Simulation summary

compound  case  functional  remark  binding energy of the Rh 3d5/2 photoemission line (zero at the Fermi level, calibrated using one measured line) [eV]  XPS chemical shift of Rh 3d5/2 from the substrate component [eV]
clean (111) surface of rhodium  surface Rh atom (bonded to H and 9 Rh, and to Si of the adsorbate; 0.1 Å above the adsorbate-free surface's top heavy atom) beside the adsorbed product of the step SiH2Cl* → SiH2* + Cl* (earlier: SiH2Cl2 dissociates at its bond to Cl), surface coverage 1.01 nm⁻²  PBEsol ΔSCF on r²SCAN+rVV10 geometries  its lab check passed, but had no case like this; the product may have lower forms  307.03  -0.19